First-principles data

- Co2MnTi [P4/mmm]: RPA@PBEsol (remark: doubtful: it includes the strain energy of another functional's geometry) mixing enthalpy with respect to Pm-3m TiCo and Pm-3m MnCo -87.44 meV/atom